DFT results

* MgTe (Fm-3m), element: Te: PBEsol, harmonic one-dimensional root mean square displacement of tellurium atoms at 298 K (PBEsol) 0.109 Å
* OsTeSe (P213), element: Te: PBEsol, harmonic one-dimensional root mean square displacement of tellurium atoms at 298 K (PBEsol) 0.056 Å